GGA-PBE gives a (110) surface slab of hafnium disilicide (approximately 11 Å thick, with Zr on the outermost Hf sites) a density of states within about 0.2 eV of the Fermi energy of 0.378 states/eV per atom.
PBE+D3(BJ) gives a phosphorus atom occupying a sulfur lattice site (P_S) in tungstenite (tungsten disulphide) (P63/mmc) (1-in-16 doping, with +2% equibiaxial strain parallel to (0001)) a lattice parameter a of 3.217 angstrom, a c-axis lattice parameter of 11.91 angstrom, a ⟨d⟩ from the doped site to its 3 NNs of 2.426 angstrom and a ΔV_atom/V_atom of -1.180 %.